formula  symmetry  case  functional  remark  result
NiRuSc2  P4/mmm, No. 123  P = 20 GPa  SevenNet-0 (machine-learned potential)  without LO-TO splitting  highest zone-center phonon frequency 295 cm⁻¹
V2Mo  Fd-3m, No. 227  -  DFT-r2SCAN  -  density 7.712 g/cm³; mean distance to the nearest neighbour 2.612 Å; lattice constant a 6.985 Å; mean distance from the Mo site to its 16 nearest neighbours 2.928 Å